[HSE06] Bi2SbS4Br [C2/m]: calculated min. direct gap = 1.10 eV, calculated band gap including spin-orbit coupling = 0.26 eV, calculated spin-orbit-corrected direct band-gap energy = 0.75 eV
[r2SCAN+rVV10] Y₂AtBr₂ [C2/m]: calculated min. direct gap = 0.87 eV, calculated band gap including spin-orbit coupling = 0.71 eV, calculated spin-orbit-corrected direct band-gap energy = 0.86 eV